{"formula": "LaIrRhSb2", "sg": "P4/nmm", "case": "neutral Sb vacancy defect (VSb) (5-fold site), 30-atom host supercell", "xc": "DFT (PBEsol)", "average DOS within approximately ±0.4 eV of the Fermi level [states/eV per atom]": 0.653}
{"formula": "ScIBr", "sg": "P21/m", "xc": "SCAN+rVV10", "average DOS within approximately ±0.4 eV of the Fermi level [states/eV per atom]": 0.711}
{"formula": "SrRhGeSi2", "sg": "I4mm", "case": "neutral Sr vacancy defect (VSr), 25-atom host supercell", "xc": "HSE12", "average DOS within approximately ±0.4 eV of the Fermi level [states/eV per atom]": 0.336}
{"formula": "WMo3", "sg": "Pm-3n", "case": "neutral H in an interstitial position (H_i), 32-atom host supercell", "xc": "r2SCAN meta-GGA", "average DOS within approximately ±0.4 eV of the Fermi level [states/eV per atom]": 0.557}
{"formula": "BaNb7O9", "sg": "P4/mmm", "case": "Cl substituting for O (site 1 of 4), 1 in 18", "xc": "DFT (PBEsol)", "average DOS within approximately ±0.4 eV of the Fermi level [states/eV per atom]": 0.289}
{"formula": "YScCSe", "sg": "P-3m1", "xc": "HSE06 hybrid DFT", "average DOS within approximately ±0.4 eV of the Fermi level [states/eV per atom]": 0.023}
{"formula": "Mg3Y3PtSi2", "sg": "P31m", "case": "As replacing Si (AsSi), substitution level 1/12", "xc": "HSE06 hybrid DFT", "average DOS within approximately ±0.4 eV of the Fermi level [states/eV per atom]": 0.241}
{"formula": "LaPdGa2Al4", "sg": "P4/mmm", "xc": "TASK", "average DOS within approximately ±0.4 eV of the Fermi level [states/eV per atom]": 0.195}
{"formula": "K2TaSnO6", "sg": "Fm-3m", "xc": "HSE06 hybrid DFT", "average DOS within approximately ±0.4 eV of the Fermi level [states/eV per atom]": 0.413}
{"formula": "TaNb3Mo", "sg": "P-1", "xc": "r2SCAN+SOC", "average DOS within approximately ±0.4 eV of the Fermi level [states/eV per atom]": 1.066}
{"formula": "V2Nb2C3Si", "sg": "P3m1", "xc": "DFT (PBEsol)", "average DOS within approximately ±0.4 eV of the Fermi level [states/eV per atom]": 0.544}
{"formula": "Hf10VSnSb4", "sg": "C2", "xc": "HSE06 hybrid DFT", "average DOS within approximately ±0.4 eV of the Fermi level [states/eV per atom]": 0.578}
{"formula": "SrSb2", "sg": "P21/m", "case": "La substituting for Sr, 1 in 8", "xc": "r2SCAN meta-GGA", "average DOS within approximately ±0.4 eV of the Fermi level [states/eV per atom]": 0.298}
{"formula": "RhPt2ZnO6", "sg": "Cmmm", "case": "N replacing O (NO) (4-fold site), substitution level 1/18", "xc": "r2SCAN meta-GGA", "average DOS within approximately ±0.4 eV of the Fermi level [states/eV per atom]": 0.194, "degree of spin polarisation around E_F [%]": -47.17, "total magnetic moment per cell [μ_B]": 2.4, "maximum site-projected spin moment [μ_B]": 0.574}
{"formula": "HfZrC2", "sg": "P-3m1", "xc": "r2SCAN+SOC", "average DOS within approximately ±0.4 eV of the Fermi level [states/eV per atom]": 0.131}
{"formula": "Nb3V2C2N3", "sg": "P3m1", "case": "Mo replacing Nb (Mo_Nb) (site 1 of 3), substitution level 1/12", "xc": "BEEF-vdW", "average DOS within approximately ±0.4 eV of the Fermi level [states/eV per atom]": 0.509}
{"formula": "ZrCo2Zn", "sg": "Fm-3m", "case": "neutral Zr vacancy defect (VZr), 32-atom host supercell", "xc": "r2SCAN meta-GGA", "average DOS within approximately ±0.4 eV of the Fermi level [states/eV per atom]": 0.627}
{"formula": "Ge2SiC", "sg": "Pm", "xc": "SG4", "remark": "doubtful: the average over energy may be far from the value at the Fermi level itself, and can even change the other way", "average DOS within approximately ±0.4 eV of the Fermi level [states/eV per atom]": 0.095}
{"formula": "Ba4Au3", "sg": "C2/m", "xc": "r2SCAN+SOC", "average DOS within approximately ±0.4 eV of the Fermi level [states/eV per atom]": 0.721}
{"formula": "SrPd3P", "sg": "C2/m", "case": "Au substituting for Pd (12-fold site), 1 in 18", "xc": "r2SCAN meta-GGA", "average DOS within approximately ±0.4 eV of the Fermi level [states/eV per atom]": 0.387}
{"formula": "AuAg7", "sg": "Fm-3m", "case": "neutral Au vacancy defect (VAu), 32-atom host supercell", "xc": "HSEsol", "remark": "doubtful", "average DOS within approximately ±0.4 eV of the Fermi level [states/eV per atom]": 0.226}
{"formula": "TiSnPt2Se8", "sg": "P3m1", "case": "neutral Sn-on-Pt antisite defect (SnPt) (site 1 of 2), 36-atom host supercell", "xc": "r2SCAN+D3(BJ)", "average DOS within approximately ±0.4 eV of the Fermi level [states/eV per atom]": 0.183}
{"formula": "In5AlN2As4", "sg": "P3m1", "case": "neutral In vacancy defect (VIn) (site 4 of 5), 36-atom host supercell", "xc": "HSE06 hybrid DFT", "average DOS within approximately ±0.4 eV of the Fermi level [states/eV per atom]": 0.157}
{"formula": "CaPtP", "sg": "P-6m2", "case": "Ag replacing Pt (AgPt), 12.5% Ag doping", "xc": "vdW-DF3-opt2", "average DOS within approximately ±0.4 eV of the Fermi level [states/eV per atom]": 0.400}